Calculated properties

amorphous Ga-Zn mixed oxide with a molar Ga-to-Zn ratio of 1:2, O atom (neighbours Ga at 1.78 Å (which has 4 O), Zn at 1.91 Å (4 O), Zn at 1.94 Å (5 O); 3.29 Å from the defect) at an O vacancy holding one H (charge -1; as H on metal; the missing O was bonded to 2 Ga and 1 Zn; nearest metals Zn at 1.8 Å, Ga at 1.9 Å, Ga at 2.1 Å, Zn at 2.7 Å and Ga at 3.4 Å) by DFT-r2SCAN (remark: such values missed their lab check; a learned potential made the glass; metals trap two of the electrons, and in HSE06 such forms are almost never as stable as charge +1) => quadrupole coupling C_Q of ¹⁷O 4.17 MHz, field-gradient asymmetry η 0.62
trisilylamine adsorbed on bare monoclinic HfO2(001), coverage 0.95 per nm², reacted: split into Si3NH8 (on Hf and O) and H (on Hf), 1 Si-H bond opened by ωB97M-V//r2SCAN+rVV10 (remark: not checked against measurements; the surface is metastable, as it has a lower form; other products may be lower) => reactive adsorption energy from the gas (negative if exothermic) -2.85 eV
β-Si3N4(0001) with 6.0 NH2 and 6.0 NH per nm², band of the Hf-N stretch of NH2 bonded to Hf (one mode per cell) at the reacting site after the step N-Hf(NH2)(NMe2)2* + NH3 → N-Hf(NH2)2(NMe2)* + HNMe2 (earlier: Hf(NMe2)4 binds at N-H and loses NMe2 as HNMe2, then NH3 replaces the grafted group's NMe2 with NH2, releasing HNMe2), 1.5 nm² cell by r2SCAN+rVV10 (remark: such values missed their lab check in r2SCAN+rVV10; the product may have lower forms; less sure, as it couples to atoms that were held) => harmonic wavenumber 507 cm-1
rutile (titanium dioxide), Rh_Ti, charge +2, spin 3/2, about C2 symmetry, nucleus: O with 1 Rh at 1.97 Å and 2 Ti at 1.97 to 1.98 Å, 1.97 Å from the atom with the most spin, mean of 2 alike by PBEsol on HSE06 geometries (remark: the ground state is unsure) => isotropic ¹⁷O hyperfine coupling a -0.33 MHz, axial ¹⁷O hyperfine coupling b (A∥ = a + 2b) -1.69 MHz, quadrupole coupling eQVzz/h of ¹⁷O -5.48 MHz, net spin on the atom (in its Voronoi cell) 0.050 electrons
the aqueous cleavage of the Ti-O bond of Ti(OH)3-OTi(OH)3 (a cluster model of TiO2) by HF2⁻, 1 further explicit water, etchant at 1 mol/L, a path on which the metal first binds the new group by ωB97M-V/SMD//B3LYP-D4 (remark: this method missed its lab check; includes the metal's uptake of water; the metal may hold too few waters; with so few waters the separated reactants lie too high, so the etchant seems too reactive; forms with a further bridge, which can be much lower, were left out) => Gibbs energy of the reactant complex relative to the separated reactants (25 °C) 0.4 kJ/mol, Gibbs energy of the first transition state relative to the separated reactants (Ti-F forms, 25 °C) 10.1 kJ/mol, Gibbs energy of the first intermediate relative to the separated reactants (with the bond whole and a new group other than water on the metal, 25 °C) -20.2 kJ/mol, Gibbs energy of the second transition state relative to the separated reactants (Ti-F forms, 25 °C) -17.1 kJ/mol, Gibbs energy of the second intermediate relative to the separated reactants (with the bond whole and a new group other than water on the metal, 25 °C) -54.1 kJ/mol, Gibbs energy of the third transition state relative to the separated reactants (Ti-O breaks, 25 °C) -9.8 kJ/mol
silicon on titanium's site in a stack of monoclinic HfO₂(010) sandwiched between TiN(001) electrodes with 7.5 more oxygen atoms per nm², in the electrode's outer plane at interface 1, at a site bonded to 5 N + 1 O, 9.4×10¹³ per cm² by DFT-r2SCAN (remark: one site in one model) => length of the Si atom's shortest bond, to O 1.660 Å, Bader charge of the Si atom 3.16 e
BaF2(111), reaction Ba* + 2 F* + PMe3(g) → Ba vacancy + BaF2(PMe3)(g) at a top Ba atom (originally bonded to 7 F), 1.48 nm² cell by HSE06-D3(BJ)//r2SCAN+rVV10 (remark: not checked against measurements) => overall reaction energy per atom removed 5.24 eV
gas-phase dissociative ionization e⁻ + Si(NMe2)(OEt) → Si(OEt) + NMe2⁺ (rearranged) + 2 e⁻ by r2SCAN-D4//ωB97X-D3(BJ) (remark: not checked against measurements) => thermochemical threshold energy at 0 K 9.71 eV
solid Y(bipy)(hfac)3, molecular crystal, space group P21/c, 8 formula units per primitive cell, hypothetical packing copied from the Dy analogue, an ordered model of a disordered crystal by rev-vdW-DF2 (remark: this method missed its lab check on differences between like compounds; this functional's sublimation energies depend on the pseudopotentials) => static sublimation energy (no vibrations) 165.2 kJ/mol, sublimation enthalpy at 298 K (estimated as the static energy minus 2RT) 160.2 kJ/mol, energy to separate the crystal into unrelaxed molecules 180.7 kJ/mol, energy change of a free molecule on relaxing from its shape in the crystal -15.5 kJ/mol
amorphous mixed oxide of indium, gallium and zinc in the atomic proportions 2:1:3, O atom (bonded to 1 In, 2 Ga and 1 Zn; 3.99 Å from the defect) at interstitial H (charge +1; as a hydroxyl; nearest metals Zn at 2.4 Å, In at 2.5 Å, Zn at 2.7 Å, In at 2.7 Å and Ga at 3.0 Å) by HSE06 on r2SCAN geometries (remark: such values missed their lab check; a learned potential made the glass; includes a lasting rearrangement of the glass) => quadrupole coupling C_Q of ¹⁷O 3.13 MHz
germanium (Ge) [Fd3̄m], interstitial sodium atom at a pure-edge Lomer dislocation, Burgers vector 1/2⟨110⟩, line along ⟨110⟩, glide plane (001), core structure: 5/7 ring, one defect per 16.1 Å of line by DFT-r2SCAN (remark: this method missed its lab check in Si; the clean dislocation would itself be charged; the crystal between the cell's cores is strongly sheared) => binding energy to the dislocation (positive if they attract, charge +1) 1.31 eV
CaTiO₃ in the perovskite structure with 1 Na and 1 Ta substituting for Ca and Ti, respectively, per 8 f.u., one quasi-random cell, stress-free by DFT (LDA) (remark: not checked against measurements; the perovskite cell's tilts and polarity may come from its cation order) => energy relative to 0.875 perovskite CaTiO3 + 0.125 perovskite NaTaO3 28.5 meV per formula unit
gaseous TiMeCl3, name: trichloro(methyl)titanium by binary-encounter-Bethe (BEB) theory on Hartree-Fock orbitals with an ωB97M-V threshold (remark: not checked against measurements) => total electron-impact ionization cross section at 12 eV 0.0947 Å², total electron-impact ionization cross section at 15 eV 1.27 Å²
YF₃(010) with one added YF₃ unit, reaction Y* + 3 F* + 2 Hacac(g) → YF(acac)2(g) + 2 HF(g) at the added Y atom (originally bonded to 6 F), 1.66 nm² cell by rev-vdW-DF2//r2SCAN+rVV10 (remark: r2SCAN+rVV10 missed its lab check on which materials etch) => overall reaction energy per atom removed 1.95 eV
BN [F-43m], Si on B's site next to a vacancy of N, charge +1, spin 1/2, about Cs symmetry, nucleus: Si with 3 N at 1.76 to 1.81 Å, part of the defect, 2.27 Å from the atom with the most spin by DD-PBE0 on HSE06 geometries (remark: the isotropic part lacks core polarization) => isotropic ²⁹Si hyperfine coupling a 68.6 MHz, axial ²⁹Si hyperfine coupling b (A∥ = a + 2b) -21.5 MHz
amorphous In-Zn oxide (In:Zn = 1:1), In atom (bonded to 5 O; to 6 O without the defect; 2.34 Å from the defect) at an O vacancy (charge +2; the missing O was bonded to 2 In and 2 Zn; nearest metals Zn at 2.1 Å, In at 2.3 Å, Zn at 2.5 Å, In at 3.0 Å and In at 3.6 Å) by LAK on r2SCAN geometries (remark: such values missed their lab check, which had only other elements; a learned potential made the glass; includes a lasting rearrangement of the glass) => quadrupole coupling C_Q of ¹¹⁵In 294 MHz
Al3Sc [Pm-3m], L12 structure, under a constant hydrostatic tension of 2 GPa, in shear on (111) along [11-2], other stresses relaxed, stress and strain counted from the hydrostatic state by DFT-PBEsol (remark: not checked against measurements) => ideal shear strength (first peak of the true stress) 6.20 GPa, engineering shear strain at the peak stress 21 %
ruthenium (Ru) [P6₃/mmc], substitutional-interstitial Al-B pair (Al on the Ru site), 96-site supercell by PBEsol on rescaled r2SCAN geometries (remark: not checked against measurements; the interaction reaches far, so further shells and periodic images may matter) => binding energy (of the most stable configuration found, positive if they attract) 0.131 eV
SiH₃CH₃* → SiH₂CH₃* + H* on the Si-terminated tetragonal MoSi₂(112) surface with 2.4 (CH₃)₃CN/nm² preadsorbed, 1.65 nm² cell by r2SCAN+rVV10//rev-vdW-DF2 (remark: the same calculation in rev-vdW-DF2 missed its lab check on clean surfaces' barriers; the clean surface's cell may differ in width; it binds differently on the clean surface) => energy of the transition state less that on the clean surface, both relative to the gas 0.84 eV
amorphous In-Ga mixed oxide with a molar In-to-Ga ratio of 1:2, Ga atom (bonded to 4 O; 3.46 Å from the defect) at an O vacancy holding two H (charge +2; as one H on metal and a hydroxyl; the missing O was bonded to 3 Ga; nearest metals Ga at 1.8 Å, Ga at 2.3 Å, Ga at 2.7 Å, Ga at 3.0 Å and Ga at 3.0 Å) by LAK on r2SCAN geometries (remark: such values missed their lab check; a learned potential made the glass) => quadrupole coupling C_Q of ⁷¹Ga -17.0 MHz
the reaction HfNBr3* + H* → HfNBr2* + HBr* on Hf/N-terminated HfN(100) by harmonic transition-state theory on optB88-vdW//rev-vdW-DF2 (remark: the same calculation in rev-vdW-DF2 missed its lab check on barriers; freeing the products takes more than this barrier; a much lower path may exist; the path's real top is probably higher; only an estimate, as no saddle converged; a reactant or product has no intact minimum) => log10 of the forward rate constant in s⁻¹ (200 °C, per site at unit coverages) -17.2, log10 of the forward rate constant in s⁻¹ (300 °C, per site at unit coverages) -11.9, log10 of the forward rate constant in s⁻¹ (400 °C, per site at unit coverages) -8.2
silicon (Si) [Fd3̄m], V interstitial at the 30° Shockley partial dislocation, Burgers vector 1/6⟨112⟩, line along ⟨110⟩, glide plane (111), core structure: glide set, with its core atoms paired along the line, one defect per 15.4 Å of line by DFT-r2SCAN (remark: this method missed its lab check) => binding energy to the dislocation (positive if they attract, charge +1) 0.12 eV, binding energy to the dislocation (positive if they attract, charge +2) 0.16 eV, binding energy to the dislocation (positive if they attract, charge 0) 0.16 eV
adsorbed Ag monomer at a type-B step (triangular microfacet) on Zn(0001) by transition-state theory on r2SCAN+rVV10 (remark: this method missed its lab check on barriers; only a scale, as the barrier is under 3 kT) => rate per path of descending the step by a hop (25 °C) 9.5e+10 s⁻¹, rate per path of descending the step by a hop (100 °C) 1.7e+11 s⁻¹, rate per path of descending the step by a hop (250 °C) 3.2e+11 s⁻¹, rate per path of descending the step by a hop (400 °C) 4.5e+11 s⁻¹
titanium diboride (TiB₂) [P6/mmm], vacancy-mediated migration of manganese, on Ti's site, paired with a vacancy of Ti by DFT-r2SCAN (remark: this method missed its lab check; may not be converged with the cell's size) => activation energy of diffusion at a fixed vacancy concentration 5.48 eV
AlN(101̄0) fully covered with Al–NH₂ and N–H groups (one adsorbate per top-layer Al or N), band of the bend of NH bonded to three Al (the 3rd highest in wavenumber of 4 such; one mode per cell) at the reacting site after the step N-H* + HfCl4 → N-HfCl3* + HCl, 0.9 nm² cell by HSE06-D3(BJ) (remark: the product may have lower forms) => harmonic wavenumber 975 cm-1
CCHCHC on Rh(100) by rev-vdW-DF2 => net Bader charge on the adsorbate -0.73 e, work function change on adsorption (one adsorbate per 1.16 nm²) -0.45 eV, highest harmonic wavenumber of the adsorbate 3057 cm-1
surface RhCl(CO) splitting into RhCl and CO, all adsorbed, on Al/Rh-terminated RhAl(110) precovered with 4.0 Cl per nm², 1.01 nm² cell by harmonic transition-state theory on optB88-vdW//rev-vdW-DF2 (remark: the same calculation in rev-vdW-DF2 missed its lab check on clean surfaces' barriers; the barrier may be too high, as the path starts above the reactants' lowest state) => log10 of the backward rate constant in s⁻¹ (300 °C, per site at unit coverages) 8.7
regular Si-Si bond with added N near the interface of SiO₂ on Si(001), 0.2 Å into the amorphous SiO2 from interface 2 by DFT-r2SCAN (remark: one site in one model; one charge is only metastable; its rebonding leaves an atom further out short of a bond; the same calculation in HSE06 missed its lab check) => transition level above valence band of Si (0/-1) 0.79 eV
zinc blende ZnO doped with Ga on 4.17% of cation sites, charge-compensated by cation vacancies on 2.08% of cation sites, stress-free, one quasi-random Zn45Ga2O48 cell by r2SCAN+rVV10 (remark: not checked against measurements) => energy relative to the wurtzite phase 18.6 meV per formula unit
zinc-blende GaAs [F-43m], As on Ga's site next to Ga on As's site, charge +1, spin 1/2, about Cs symmetry, nucleus: As with 4 Ga at 2.45 to 2.46 Å, 8.0 Å from the atom with the most spin, mean of 2 alike by r2SCAN on HSE06 geometries (remark: probably depends on the cell's size; sensitive to the k-mesh; rough, as it's sensitive to the k-mesh) => quadrupole coupling eQVzz/h of ⁷⁵As -7.99 MHz
gallium nitride (GaN), nearest-neighbor As_N–As_N pair, charge +1, spin 1/2, about Cs symmetry, nucleus: Ga with 2 N at 1.87 Å and 2 As at 2.29 Å, 2.29 Å from the atom with the most spin by r2SCAN on HSE06 geometries => quadrupole coupling eQVzz/h of ⁶⁹Ga -38.4 MHz, net spin on the atom (in its Voronoi cell) 0.057 electrons
amorphous InGaZnO4 with 6.9 OH per nm², reaction O-H* + GaMe3 → O-GaMe2* + CH4 (first ligand exchange), 1.16 nm² cell by RPBE//r2SCAN+rVV10 (remark: not checked against measurements; one patch of a glass that a learned potential made) => adsorption energy before reaction (negative if bound) -0.23 eV, reaction energy (from the separated reactants to the separated products) -1.40 eV, reaction energy (from the separated reactants to the adsorbed products, before desorption) -1.24 eV, desorption energy of the gaseous product -0.15 eV